Calculated properties

[r2SCAN+rVV10] α-cristobalite SiO2(101) with 4.9 single silanols per nm², etch step (*O)3SiBr + H2O(g) → (*O)3Si(OH) + HBr(g) (H2O replacing Br), 1.63 nm² cell: length of the new Si-O bond in the product = 1.63 Å